| formula | symmetry | case | functional | remark | result |
|---|---|---|---|---|---|
| RhAl4Ge | I41/amd | - | MACE-MPA-0 (machine-learned potential) | - | isotropic shear modulus μ (Hill approximation) 34.64 GPa; Young's modulus (Voigt–Reuss–Hill average) 92.04 GPa; elastic stiffness c11 117.3 GPa; elastic stiffness c12 76.99 GPa; elastic stiffness c13 70.51 GPa; elastic stiffness c33 135.3 GPa |
| NiBF5 | C2/c | S on the F site (site 1 of 3), 1/20 substitution | BEEF-vdW | not the ground state | net spin magnetization integrated over the cell 9.001 μ_B; largest local magnetic moment (spin contribution) 1.748 μ_B |
| VCsCl6(110) | F-43m | thickness t = 14.2 Å | BEEF-vdW | doubtful: it includes the strain energy of another functional's geometry | surface energy 0.10 J m⁻² |
| Mo2CrCN2(11-20) | P-6m2 | thickness t = 8.5 Å | DFT-r2SCAN | - | mean nearest-neighbor separation 2.026 angstrom; slab thickness between the outermost nuclei 7.018 angstrom; minimum atomic pair distance r_min 1.872 angstrom |
| Pt6FeV2 | P-62m | neutral Fe on the vanadium site, supercell size: 27 atoms, reference: pure elements | DFT-r2SCAN | not the ground state; doubtful: it includes the strain energy of another functional's geometry | formation enthalpy 0.62 eV |
| MnBaS2O8 | R-3 | neutral Mn self-interstitial, 36-atom supercell | AK13 | - | net spin magnetization integrated over the cell 20 μ_B; largest local magnetic moment (spin contribution) 4.697 μ_B |
| zinc metasilicate (ZnSiO3) | Pnc2 | (010) surface, thickness t = 3.6 Å | r2SCAN+D3(BJ)-ATM | - | CBM depth below vacuum 3.50 eV |
| ZnMoN2 | P63mc | - | DFT-HSE06 | doubtful: it includes the strain energy of another functional's geometry | enthalpy of formation -0.31 eV/atom |